Simulation summary

Q: What does r2SCAN give for an In atom (bonded to 5 O; to 6 O without the defect; 2.43 Å from the defect) at an O vacancy holding two H (charge 0; as two H on metals; the missing O was bonded to 2 In and 1 Zn; nearest metals Zn at 1.9 Å, In at 2.2 Å, In at 2.4 Å, Zn at 3.2 Å and In at 3.4 Å) in amorphous In-Zn oxide (In:Zn = 5:1) (remark: not checked against measurements; a learned potential made the glass; the structure isn't a minimum in HSE06; with the core hole its sign may differ)?
A: The initial-state ΔBE(In 1s) vs. the In mean in the defect-free film is 0.46 eV and the change in the atom's initial-state In 1s binding energy on introducing the defect is 0.49 eV.